Formula, Space group, Case, Theory, Remark, Result
C2H5 adsorbed on Al-terminated RuAl(100) with 9.3 × 10¹⁴ atoms/cm² of predeposited Al, -, slab cell with a surface area of 1.07 nm², rev-vdW-DF2, -, shortest bond from adsorbate C to surface Al 2.01 Å; C-H bond length within the adsorbate 1.10 Å; C-C bond length within the adsorbate 1.53 Å
gas-phase dissociation GaCl3(NCMe) → GaCl2(NCMe) + Cl, -, NCMe: acetonitrile, B2GP-PLYP-D3(BJ)//ωB97X-D3(BJ), not checked against measurements, bond dissociation energy at 0 K 4.45 eV
gas-phase reaction Ga(CH3)3 + HI → Ga(CH3)2I + CH4, -, -, ωB97M-V//ωB97X-D3(BJ), this method missed its lab check on activation energies, "activation enthalpy at 298 K (from separated reactants, singlet path) 20.5 kJ/mol"
otherwise unpassivated Si(001)-2×1 surface, -, "loss peak (mostly the Ge-H stretch of GeH bonded to three Si) in the infrared difference spectrum (after less before, reacting groups only, field normal to the surface, 20 cm-1 line width) of the step H* + H* → H2(g) (at the two atoms of one dimer (Si-H and Ge-H)), 2.4 nm² per periodic cell", r²SCAN+rVV10, the product may have lower forms, harmonic wavenumber 2075 cm-1
CHNH2* dissociation to CNH2* + H* on the Ti5Si3(0001) surface exposing both Si and Ti, -, -, optB88-vdW//rev-vdW-DF2, the same calculation in rev-vdW-DF2 missed its lab check; the program warned about an electronic state, activation barrier from the adsorbed reactant 0.78 eV
bare β-Si3N4(0001), -, "Zr atom (bonded to 4 Cl, and to 3 N of the surface) of intact adsorbed ZrCl4, coverage 0.67 per nm²", r²SCAN on r²SCAN+rVV10 geometries, "the surface is metastable, as it has a lower form", Bader charge of Zr (ground state) 2.41 e
anatase titanium dioxide, I4_1/amd, "F interstitial, minimum-energy geometry along the jump path", HSE06, a rival form or path lies close; not checked against measurements, "relaxation volume (charge +1, Fermi level at the valence band top) 5.2 Å³; relaxation volume (charge +1, Fermi level at the conduction band bottom) 5.0 Å³"
reaction Al(N(CH3)2)2(acac)* → Al(N(CH3)2)2* + acac* on Al-terminated θ-CuAl2(001), -, acac: acetylacetonate, optB88-vdW//rev-vdW-DF2, the same calculation in rev-vdW-DF2 missed its lab check; the surface itself rearranges; DFT didn't follow the whole path, activation barrier from the adsorbed reactant 1.21 eV; energy of the transition state relative to the gas-phase reactant -1.71 eV
Si–O bond rupture in Si(OH)3-OH on reaction with HF in aqueous medium, -, "1 M etchant, 2 more waters treated explicitly, associative channel", ωB97M-V/C-PCM//B3LYP-D4, this method missed its lab check; the change with temperature is unreliable, "log10 of the Eyring rate per bond in s⁻¹ (80 °C, 1 mol/L of etchant) -0.1"
the gas-phase dissociative ionization e⁻ + Os(OH)2 → Os(OH)⁺ + OH + 2 e⁻, -, -, PBE0-D3(BJ)//ωB97X-D3(BJ), not checked against measurements; a ground state's spin is unsure, thermochemical threshold energy at 0 K 12.52 eV
low-density a-InGaZnO4 (ρ = 5.53 g/cm³), -, "H atom (of a hydroxyl; nearest O at 0.962 and 2.29 Å; its O has Ga at 1.84 Å (which has 5 O), Zn at 1.95 Å (4 O)) at interstitial H (charge -1; as a hydroxyl; nearest metals Ga at 2.4 Å, Zn at 2.5 Å, Ga at 2.7 Å, In at 2.9 Å and Zn at 3.0 Å)", r2SCAN, "such values missed their lab check, which had only other elements; a learned potential made the glass; metals trap two of the electrons, and in HSE06 such forms are almost never as stable as charge +1; includes a lasting rearrangement of the glass", quadrupole coupling C_Q of ²H 0.308 MHz; field-gradient asymmetry η 0.06
"Cu2O(100) with 5.6 bridging OH per nm² (a model of copper's native oxide), carrying the product of O-H* + RuO4 → O-RuO3(OH)*", -, "reaction RuO3(OH)* + H2 → (RuO3(OH)·H2)* (with its H-H bond parted), in-plane cell area 1.43 nm²", rev-vdW-DF2//r²SCAN+rVV10, not checked against measurements; the precursor's own reaction is doubtful, activation barrier (from the adsorbed state) 0.44 eV; transition-state energy (relative to the separated reactants) 0.35 eV; reaction energy (from the separated reactants to the adsorbed products) -2.14 eV
fcc nickel, -, vanadium substitutional, RPBE, this method missed its lab check, relaxation volume 1.2 Å³; slope of the formation energy with tensile biaxial strain in the (111) plane -19 meV/%; slope of the formation energy with tensile strain under uniaxial stress along [100] -4 meV/%
"Ge(100)-(2×1), with one H on each dimer atom", -, "band of the symmetric Hf-Cl stretch of Cl bonded to Hf (one mode per cell) at the reacting site after the step Ge-H* + HfCl4 → Ge-HfCl3* + HCl, 1.3 nm² cell", rev-vdW-DF2, the product may have lower forms, harmonic wavenumber 369 cm-1
gas-phase reaction AuMe3(NH3) → AuMe3 + NH3, -, -, ωB97M(2)//PBE0-D3(BJ), this method missed its lab check, bond dissociation enthalpy at 298 K 117.2 kJ/mol
amorphous In-Ga-Zn oxide (In:Ga:Zn = 1:1:2), -, "O atom (neighbours Zn at 1.95 Å (which has 5 O), Zn at 1.96 Å (4 O), Zn at 2.07 Å (4 O), In at 2.20 Å (4 O); 3.38 Å from the defect) at an O vacancy (charge 0; the missing O was bonded to 2 In and 2 Zn; nearest metals Zn at 1.7 Å, In at 1.7 Å, In at 2.3 Å, Zn at 3.0 Å and Ga at 3.5 Å)", LAK ΔSCF on r²SCAN geometries, not checked against measurements; a learned potential made the glass; the structure isn't a minimum in HSE06, core-level O 1s binding-energy shift (relative to its element's mean in the defect-free film) -0.10 eV
Lu4Ru7Ge6, Im-3m, after r2SCAN structural relaxation, PBEsol, -, ballistic conductance per area (across the (001) plane) 0.311 ×10¹⁵ S/m²; ballistic conductance per area (across the (110) plane) 0.313 ×10¹⁵ S/m²; ballistic conductance per area (across the (111) plane) 0.317 ×10¹⁵ S/m²
Ir(C2H4)2Cp adsorbed on Ir(211) precovered with 5.5 H per nm², -, 1.82 nm² cell, rev-vdW-DF2, -, net Bader charge on the adsorbate -0.29 e; work function change on adsorption -0.78 eV; highest harmonic wavenumber of the adsorbate 3021 cm-1
process SiH2F2(g) + e⁻ → SiH2F(g) + F⁺(g) + 2e⁻, -, -, B2GP-PLYP-D3(BJ)//ωB97X-D3(BJ), not checked against measurements, thermochemical threshold energy at 0 K 24.13 eV
BHCl adsorbed on Cu(111), -, -, r²SCAN+rVV10//rev-vdW-DF2, the same calculation in rev-vdW-DF2 missed its lab check, "formation energy (against BH3(g), HCl(g) and H2(g)) -1.67 eV"
α-phase PdCl2(110), -, "reaction Pd* + 2 Cl* + TMEDA(g) → Pd vacancy + PdCl2(TMEDA)(g) (TMEDA = tetramethylethylenediamine) at a top Pd atom (originally bonded to 4 Cl), 1.55 nm² slab cell", RPBE//r²SCAN+rVV10, not checked against measurements, overall reaction energy per atom removed 0.10 eV
gas-phase dissociative electron attachment e⁻ + Rh(acac)3 → Rh(acac)2 + acac⁻, -, acac: acetylacetonato, r²SCAN-D4//ωB97X-D3(BJ), not checked against measurements, thermochemical threshold energy at 0 K 0.52 eV
gallium arsenide, F-43m, "substitutional Mg on the Ga site at the As-core 90° Shockley partial, Burgers vector 1/6⟨112⟩, line along ⟨110⟩, glide plane (111), core structure: glide set, with the double-period reconstruction, one defect per 16.0 Å of line", r2SCAN, "this method missed its lab check in Si; includes the potential of a charged line, which depends on the cell", "binding energy to the dislocation (positive if they attract, charge -1) 0.74 eV"
gas-phase reaction AlH(CH3)Cl → Al(CH3) + HCl, -, -, r²SCAN+rVV10//PBE0-D3(BJ), the same calculation in ωB97M-V missed its lab check on main-group barriers; the saddle lies below the separated products, activation enthalpy at 298 K (one step) 279.6 kJ/mol